{"compound": "S vacancy with added 2 F near the interface of amorphous SiO2 on monolayer MoS2", "system": "at a depth of 1.5 Å in single-layer MoS₂ from interface 1", "method": "r²SCAN+rVV10", "remark": "one site in one model; a nearby site is lower; a lower state of another sort isn't counted; not checked against measurements", "binding energy (positive if bound) relative to 2 separate atoms of interstitial F 0.3 Å into the amorphous SiO2 (Fermi level at the VBM of monolayer MoS2) [eV]": 3.00}